Compound & Symmetry & Case & Functional & Remark & Result \\
\hline
LaBa$_{24}$O$_{25}$ & C2 & - & r2SCAN & - & volume 21.8 Å³ per atom \\
ZrCuKS$_3$ & Cmcm & - & the study of doping limits (r2SCAN+rVV10, against HSE06's band edges) & - & p-type doping limit above the valence-band top -0.59 eV; n-type doping limit below the conduction-band bottom -0.15 eV \\
Ni2CuSi & I4/mmm & - & r2SCAN & - & shear modulus 58.2 GPa; Young's modulus 160 GPa \\
Mg$_2$Sr$_7$Sb$_2$Te$_6$ & P$\bar{3}$m1 & (10$\bar{1}$1) face & r2SCAN+rVV10 & - & ionization energy 4.91 eV \\
MgCdBe2S4 & P2221 & P on S's site & r2SCAN, against HSE06's band edges & - & defect's deepest level, from the nearer band edge 1.56 eV; defect's acceptor level, above the valence-band top 1.56 eV; defect's classical barrier to capture 2.70 eV; peak energy of the acceptor's emission 2.09 eV \\
Sc2Ge2Te5 & P-3m1 & - & r2SCAN & - & formation energy -0.75 eV per atom \\
chromium vanadate-III & - & face: (0 1 0) & r2SCAN+U & - & overpotential of oxygen evolution 1.66 V; free energy of the step from OH to O 0.91 eV; free energy of adsorbed OH 0.54 eV \\
TcWNb$_{10}$Bi$_4$O$_{36}$ & P$\bar{1}$ & - & r2SCANh & - & density 6.57 g/cm³; energy above competing phases 26 meV/atom \\
Al$_4$ZnNb$_{10}$ & P2/m & (101) face & r2SCAN & - & surface energy 2.24 J/m² \\
Ti$_4$CsO$_8$ & C2/m & - & r2SCAN & the magnetic order is undecided & magnetic moment 0.08 μB per atom \\
GeSi7 & R-3m & - & the study of doping limits (r2SCAN, against HSE06's band edges) & - & n-type doping limit below the conduction-band bottom -1.44 eV \\
CuPt$_2$Zr & Pmmn & - & r2SCAN & - & formation energy -0.90 eV per atom \\
Bi$_2$W$_4$Ti$_2$Na & I4/mmm & - & r2SCAN & - & magnetic moment 0.00 μB per atom \\
CrNaRb$_2$F$_6$ & Fm$\bar{3}$m & - & r2SCAN+U & - & bulk modulus 49 GPa \\
Al$_6$CsO$_2$N$_5$ & I$\bar{4}$2m & - & r2SCAN+rVV10 & - & magnetic moment 0.00 μB per atom \\
AlNiLa$_4$ & F$\bar{4}$3m & - & r2SCAN & - & largest atomic moment 0.26 μB; magnetisation 0.06 T; size of the spin polarisation at Fermi level 6 %; lead of parallel spins over the best other order 6.6 meV per magnetic atom \\